DFT results

Compound  Symmetry  System  Method  Remark  Bulk modulus K [GPa]
Fr2PdF6  Fm-3m  -  HSE06  -  15
CdHgZnTe3  P3m1  -  PBEsol  -  44
MgHfN2  P3m1  -  r²SCAN  -  183
Ga6P2AsSb3  P3m1  on the lattice of Al6P2AsSb3  SevenNet-l3i5 (machine-learned potential)  -  48
InAlPSb  P-4m2  -  r²SCAN  -  62
ordered Cd0.25Zn0.75Te  I-42m  -  PBEsol  -  48
RuPt4Zn  P4/mmm  -  HSE06  -  253
La6O6SeS2  P-31m  -  r²SCAN  -  102
ReFe2Si3  Cmmm  -  r²SCAN  doubtful  164
K2BaCd2Se4  C2/m  -  PET-OMat-S (machine-learned potential)  -  17
Sr2ZnPBi  Cmc21  -  PET-MAD-S 1.6+D3(BJ) (machine-learned potential)  -  43
MgBi2O6  P-31m  -  PBEsol  -  104